DFT results

| Formula | Space group | Theory | Highest polar longitudinal optical phonon frequency [cm⁻¹] |
|---|---|---|---|
| α-strontium phosphate | - | r2SCAN meta-GGA | 1154 |
| monoclinic NaInP$_{2}$O$_{7}$ | P2$_{1}$/c, No. 14 | r2SCAN meta-GGA | 1268 |
| CaNb3O6 | Immm | PBEsol+U | 690 |
| triclinic C$_{10}$H$_{12}$Nd$_{2}$O$_{14}$ | P$\bar{1}$, No. 2 | r²SCAN and r²SCAN+rVV10 | 3485 |
| monoclinic RbCrV$_{2}$O$_{7}$ | P2/c, No. 13 | r²SCAN+U and HSE06 | 1045 |
| CuAuGa2O4 | P-6m2 | r2SCAN meta-GGA | 757 |
| monoclinic Sr$_{2}$SiSe$_{2}$S$_{2}$ | P2$_{1}$/m, No. 11 | r²SCAN and r²SCAN+rVV10 | 543 |
| hexagonal rubidium manganese bromide | P6$_{3}$/mmc, No. 194 | r²SCAN+U+rVV10 and HSE06 | 220 |